Simulation summary

formula & case & theory & remark & result \\
\hline
atomic H adsorbed on Co(0001), with a full layer of H in fcc hollows & coverage of 1.19 nm⁻² & RPBE & - & shortest adsorbate–surface H–Co distance 1.74 Å \\
reaction Ni(acac)2* → Ni(CH3C(O)CC(CH3)O)(acac)* + H* on Al/Ni-terminated NiAl(110) precovered with 21.9 Ni per nm² & 1.64 nm² cell, acac: acetylacetonate & RPBE//rev-vdW-DF2 & the surface itself rearranges; may include the slab's own magnetism; the program warned about an electronic state; it binds differently on the clean surface & transition-state energy relative to that on the clean surface, both referenced to the gas phase -1.11 eV \\
amorphous SiO2 with 4.1 OH per nm² & reaction O-H* + Mo(NtBu)2(NMe2)2 → O-Mo(NtBu)2(NMe2)* + HNMe2 (Mo(NtBu)2(NMe2)2 = bis(tert-butylimido)bis(dimethylamido)molybdenum) at a full inhibitor layer of trimethoxy(propyl)silane (bound by Si(nPr)(OMe)3 + H* → SiC5H13O2* + CH4O; 2.8 per nm²), 1.45 nm² cell, gas at 10 Pa & transition-state theory on HSE06-D3(BJ)//r2SCAN+rVV10 & not checked against measurements; from a constrained structure, not a true saddle; one patch of a glass that a learned potential made; the final products' energy is unknown; the slab has a lower form; with estimated vibrations & log10 of the net rate per site in s⁻¹ at 150 °C, for this reaction in the absence of competing ones -64.2; log10 of the net rate per site in s⁻¹ at 250 °C, for this reaction in the absence of competing ones -53.4; log10 of the net rate per site in s⁻¹ at 350 °C, for this reaction in the absence of competing ones -46.1 \\
a-HfO$_2$ (6.7 OH/nm²) & reaction [C5H13O2Si]* + HfCp(NMe2)3 → NMe2* + [C5H13O2Si]Hf(C5H5)(NMe2)2* (HfCp(NMe2)3 = (cyclopentadienyl)tris(dimethylamido)hafnium) at a full inhibitor layer of trimethoxy(propyl)silane (bound by Si(nPr)(OMe)3 + H* → SiC5H13O2* + CH4O; 2.5 per nm²), in-plane cell area 1.19 nm², pressure of the gas 10 Pa & transition-state theory on ωB97M-V//r2SCAN+rVV10 & not checked against measurements; from a constrained structure, not a true saddle; one patch of a glass that a learned potential made; the final products' energy is unknown; with estimated vibrations & log10 of the net rate per site in s⁻¹ at 150 °C, for this reaction in the absence of competing ones -31.1; log10 of the net rate per site in s⁻¹ at 250 °C, for this reaction in the absence of competing ones -26.5; log10 of the net rate per site in s⁻¹ at 350 °C, for this reaction in the absence of competing ones -23.4 \\
m-ZrO$_2$($\bar{1}$11) hydroxylated with 4.5 bridging OH nm⁻² & reaction MoCl5 → MoCl4* + Cl* at a full inhibitor layer of aniline (bound by aniline + OH* → C6H6N* + H2O; 2.3 per nm²), less one molecule per cell,, 1.33 nm² periodic slab model & r2SCAN+rVV10 & - & Mo–O distance of the forming or breaking bond in the activated complex 1.93 Å; Cl–Zr distance of the forming or breaking bond in the activated complex 2.60 Å; Mo–Cl distance of the forming or breaking bond in the activated complex 3.37 Å \\
amorphous Si2N2O & one H2O molecule, at one cell's bottleneck, centred 1.94 Å from the nearest atom of the undisturbed glass, closest contact H to O 1.62 Å & transition-state theory on r2SCAN+rVV10 & not checked against measurements; a learned potential made the glass; for the intact gas, which may also react with the glass; the gas reacts beyond the saddle; uncertain by an order of magnitude or more; a real film may be far more permeable & common logarithm of that cell's permeation coefficient in mol/(m s Pa) for a dilute gas at 200 °C -41.8; common logarithm of that cell's permeation coefficient in mol/(m s Pa) for a dilute gas at 400 °C -34.3; common logarithm of that cell's permeation coefficient in mol/(m s Pa) for a dilute gas at 900 °C -26.6 \\
gas-phase reaction TaCl4(NC4H8) → TaCl4 + NC4H8 & NC4H8: pyrrolidino & PBE0-D3(BJ) & - & length of the Ta-N bond to the dissociating ligand before dissociation 1.900 Å; total Wiberg-Mayer bond index to the leaving ligand 1.26; relaxed force constant (1/compliance constant) of the scissile bond 419 N/m; atoms-in-molecules (AIM) charge on the leaving ligand in the reactant -0.29 e; electronic dissociation energy to frozen fragments 424 kJ/mol \\
gas-phase abstraction reaction of RuF₅ with SiH₃ to give RuF₄ and SiH₃F & - & ωB97M-V//ωB97X-D3(BJ) & this method missed its lab check on transition metals' reaction enthalpies & Δ$_r$H(298 K) -395.0 kJ/mol; ΔG$_{rxn}$ (100 °C, 1 bar) -396.3 kJ/mol; ΔG$_{rxn}$ (200 °C, 1 bar) -396.3 kJ/mol; ΔG$_{rxn}$ (300 °C, 1 bar) -396.0 kJ/mol; ΔG$_{rxn}$ (400 °C, 1 bar) -395.7 kJ/mol \\